Calculated properties

crystal & symmetry & functional & result \\
\hline
SrTiV2O8 & C2/m & DFT-r2SCAN & volume 14.4 Å³/atom \\
YScPd & Pnma & DFT-r2SCAN & resistivity rise at 300 K 0.35 % per K; resistivity at 77 K 22 μΩ cm; resistivity of 8nm wire along best of three axes at 300 K 90 μΩ cm; current weighted mean free path at 300 K 2.1 nm; Drude lifetime at 300 K 8.8 fs; electronic thermal conductivity by Wiedemann Franz at 300 K 6.4 W/(m K) \\